Simulation summary

* amorphous In-Zn-O with In:Zn = 1:2, O atom (bonded to 3 In and 1 Zn; 3.41 Å from the defect) at an O vacancy holding one H (charge +1; as H on metal; the missing O was bonded to 4 Zn; nearest metals Zn at 1.9 Å, Zn at 1.9 Å, Zn at 2.0 Å, Zn at 2.5 Å and Zn at 3.5 Å): LAK on r²SCAN geometries (remark: such values missed their lab check; a learned potential made the glass; the sign means little, as η is near 1) quadrupole coupling C_Q of ¹⁷O -1.61 MHz
* amorphous InGaZnO4 of low density (5.53 g/cm³), O atom (bonded to 4 In; 3.40 Å from the defect) at interstitial H (charge +1; as a hydroxyl; nearest metals In at 2.5 Å, In at 2.6 Å, Ga at 2.9 Å, In at 3.2 Å and In at 3.5 Å): LAK on r²SCAN geometries (remark: such values missed their lab check; a learned potential made the glass) quadrupole coupling C_Q of ¹⁷O 3.24 MHz
* a-In–Ga–Zn–O with cation ratio In:Ga:Zn = 2:1:1, O atom (bonded to 2 In and 1 Ga at 1.81 to 2.18 Å), sample 8, generated by quenching, no defect introduced: HSE06 on r²SCAN geometries (remark: such values missed their lab check; a learned potential made the glass) quadrupole coupling C_Q of ¹⁷O 4.63 MHz
* amorphous Ga-Zn-O with Ga:Zn = 1:1, O atom (bonded to 2 Ga and 1 Zn at 1.83 to 2.03 Å) (the lower in coupling of 2 such), sample 6, generated by quenching, no defect introduced: HSE06 on r²SCAN geometries (remark: such values missed their lab check; a learned potential made the glass; the sign means little, as η is near 1) quadrupole coupling C_Q of ¹⁷O 4.72 MHz
* amorphous Ga-Zn-O with Ga:Zn = 2:1, O atom (bonded to 3 Ga; 3.78 Å from the defect) at interstitial H (charge +1; as a hydroxyl; nearest metals Ga at 2.4 Å, Zn at 2.5 Å, Ga at 2.6 Å, Ga at 3.0 Å and Ga at 3.1 Å): LAK on r²SCAN geometries (remark: such values missed their lab check; a learned potential made the glass) quadrupole coupling C_Q of ¹⁷O 5.24 MHz
* Ga2O3 in the amorphous phase, O atom (bonded to 2 Ga; 3.78 Å from the defect) at an O vacancy (charge 0; the missing O was bonded to 3 Ga; nearest metals Ga at 1.4 Å, Ga at 1.7 Å, Ga at 2.5 Å, Ga at 3.3 Å and Ga at 3.4 Å): LAK on r²SCAN geometries (remark: such values missed their lab check; a learned potential made the glass) quadrupole coupling C_Q of ¹⁷O 5.09 MHz
* In2O3 in the amorphous phase, O atom (bonded to 4 In; 2.74 Å from the defect) at an O vacancy holding two H (charge +2; as one H on metal and a hydroxyl; the missing O was bonded to 4 In; nearest metals In at 2.0 Å, In at 2.3 Å, In at 2.4 Å, In at 2.9 Å and In at 4.0 Å): DFT (r2SCAN) (remark: such values missed their lab check; a learned potential made the glass) quadrupole coupling C_Q of ¹⁷O 1.89 MHz, field-gradient asymmetry η 0.76
* amorphous In-Zn-O with In:Zn = 1:3, O atom (bonded to 4 Zn; 3.30 Å from the defect) at an O vacancy (charge +2; the missing O was bonded to 2 In and 2 Zn; nearest metals Zn at 2.3 Å, Zn at 2.4 Å, In at 2.5 Å, In at 2.6 Å and Zn at 2.9 Å): DFT (r2SCAN) (remark: such values missed their lab check; a learned potential made the glass) quadrupole coupling C_Q of ¹⁷O 2.41 MHz, field-gradient asymmetry η 0.66
* amorphous Ga-Zn-O with Ga:Zn = 1:5, O atom (neighbours Ga at 1.85 Å (which has 4 O), Ga at 1.89 Å (4 O), Zn at 2.13 Å (2 O), Zn at 2.20 Å (5 O); 3.36 Å from the defect) at an O vacancy holding one H (charge -1; as H on metal; the missing O was bonded to 1 Ga and 3 Zn; nearest metals Zn at 1.6 Å, Zn at 2.2 Å, Zn at 2.2 Å, Ga at 2.3 Å and Zn at 3.3 Å): DFT (r2SCAN) (remark: such values missed their lab check; a learned potential made the glass; it may ionize in a larger cell; metals trap two of the electrons, and in HSE06 such forms are almost never as stable as charge +1; the sign means little, as η is near 1) quadrupole coupling C_Q of ¹⁷O 4.27 MHz, field-gradient asymmetry η 0.91
* amorphous In-Zn oxide (In:Zn = 2:1), O atom (bonded to 4 In; 3.13 Å from the defect) at an O vacancy holding two H (charge +2; as one H on metal and a hydroxyl; the missing O was bonded to 4 In; nearest metals In at 1.9 Å, In at 2.4 Å, In at 2.5 Å, In at 2.9 Å and Zn at 3.5 Å): HSE06 on r²SCAN geometries (remark: such values missed their lab check; a learned potential made the glass; the sign means little, as η is near 1) quadrupole coupling C_Q of ¹⁷O 2.64 MHz
* a-In–Ga–Zn–O with cation ratio In:Ga:Zn = 1:4:1, O atom (bonded to 3 Ga; 3.18 Å from the defect) at interstitial H (charge +1; as a hydroxyl; nearest metals Ga at 2.4 Å, Ga at 2.4 Å, Ga at 2.8 Å, Zn at 2.9 Å and Ga at 3.0 Å): HSE06 on r²SCAN geometries (remark: such values missed their lab check; a learned potential made the glass) quadrupole coupling C_Q of ¹⁷O 5.56 MHz
* a-In–Ga–Zn–O with cation ratio In:Ga:Zn = 1:3:6, O atom (bonded to 4 Zn; 2.59 Å from the defect) at an O vacancy holding one H (charge -1; as H on metal; the missing O was bonded to 1 In, 1 Ga and 2 Zn; nearest metals Zn at 1.9 Å, Zn at 2.0 Å, Ga at 2.0 Å, In at 2.2 Å and Zn at 2.8 Å): DFT (r2SCAN) (remark: such values missed their lab check; a learned potential made the glass; it may ionize in a larger cell; metals trap two of the electrons, and in HSE06 such forms are almost never as stable as charge +1; the sign means little, as η is near 1) quadrupole coupling C_Q of ¹⁷O 1.62 MHz, field-gradient asymmetry η 0.94
* amorphous Ga-Zn-O with Ga:Zn = 5:1, O atom (bonded to 2 Ga and 1 Zn; 3.28 Å from the defect) at interstitial H (charge -1; as a hydroxyl; nearest metals Ga at 2.5 Å, Zn at 2.6 Å, Ga at 2.7 Å, Zn at 2.8 Å and Ga at 3.0 Å): LAK on r²SCAN geometries (remark: such values missed their lab check; a learned potential made the glass; metals trap two of the electrons) quadrupole coupling C_Q of ¹⁷O 5.33 MHz
* amorphous In-Ga-O with In:Ga = 1:2, O atom (neighbours Ga at 1.88 Å (which has 4 O), Ga at 1.92 Å (3 O), Ga at 2.01 Å (5 O); 2.69 Å from the defect) at an O vacancy holding one H (charge -1; as H on metal; the missing O was bonded to 2 In and 1 Ga; nearest metals In at 1.9 Å, In at 1.9 Å, Ga at 1.9 Å, In at 3.3 Å and Ga at 3.5 Å): DFT (r2SCAN) (remark: such values missed their lab check; a learned potential made the glass; metals trap two of the electrons, and in HSE06 such forms are almost never as stable as charge +1) quadrupole coupling C_Q of ¹⁷O 2.91 MHz, field-gradient asymmetry η 0.23
* amorphous In-Zn-O with In:Zn = 5:1, O atom (bonded to 3 In and 1 Zn at 2.07 to 2.29 Å), sample 4, generated by quenching, no defect introduced: DFT (r2SCAN) (remark: such values missed their lab check; a learned potential made the glass) quadrupole coupling C_Q of ¹⁷O 2.94 MHz, field-gradient asymmetry η 0.87
* amorphous In-Ga-O with In:Ga = 2:1, O atom (bonded to 2 In and 1 Ga; 2.53 Å from the defect) at an O vacancy with one H 2.6 Å away (charge -1; as H on metal; the missing O was bonded to 3 In and 1 Ga; the metals nearest to the vacant site are In at 1.7 Å, Ga at 2.2 Å, In at 2.2 Å, Ga at 2.5 Å and Ga at 3.5 Å): DFT (r2SCAN) (remark: such values missed their lab check; a learned potential made the glass; metals trap two of the electrons, and in HSE06 such forms are almost never as stable as charge +1) quadrupole coupling C_Q of ¹⁷O 5.65 MHz, field-gradient asymmetry η 0.49